DFT results

[vdW-DF2] hexagonal LaRh5 (P6/mmm): calculated E_gap = 0.0 eV; vs measured: band gap 0 eV (a metal, no gap)
[MS2] cubic Mo2Co (Fm-3m) (remark: not the ground state): calculated E_gap = 0.0 eV
[GGA-PBEsol] RbCs3BrICl2 (P4/mmm): calculated E_gap = 4.1 eV
[DFT-LDA] tetragonal Cu2TlTe2 (I4/mmm): calculated E_gap = 0.0 eV
[GGA-PBEsol] orthorhombic Hf2TiWSi8 (C222), +1.12% shear strain between [001] and [100]: calculated E_gap = 0.0 eV
[GGA-PBEsol] hawleyite (CdS), +1.5% biaxial strain in the (111) plane: calculated E_gap = 0.9 eV; vs measured: unstrained CdS (zincblende, F-43m): band gap 2.4 eV (300 K, direct)
[TPSS] cubic perovskite BaNbO3: calculated E_gap = 0.0 eV
[r²SCAN] rhombohedral GeSi3 (R3m): calculated E_gap = 0.8 eV